First-principles data

VFe3 [I4/mmm, #139] / PBEsol (remark: doubtful) / DOS within ~0.2 eV of E_F 0.921 states/eV per atom / Fermi velocity averaged over the Fermi surface 3.237 10⁵ m/s / spin polarization P close to the Fermi level -40.93 % / largest atomic spin magnetic moment 2.105 μB
MgCdSSe [P63mc, #186] / HSE06 / calculated direct gap E_g,dir 2.317 eV
PtPdTe3S [P3m1, #156] / HSE06+D3(BJ) / formation enthalpy -0.43 eV per atom
Cd6SeS5 [P-62m, #189] / PBEsol / lowest zone-center optical phonon frequency (negative if imaginary) 54.97 1/cm